Ge(100)-p(2×2) (clean, buckled dimers), surface Ge atom (bonded to 3 Ge, and to O of the adsorbate; 0.6 Å below the adsorbate-free surface's top heavy atom; one of 2 alike) beside intact adsorbed O3, adsorption density 0.78 nm⁻² / r2SCAN+rVV10 (remark: at best metastable, as a reacted form is lower) / shortest Ge–Ge bond length 2.45 angstrom / largest bonded Ge–Ge distance 2.47 angstrom / length of the Ge-O bond to the adsorbed species 1.86 angstrom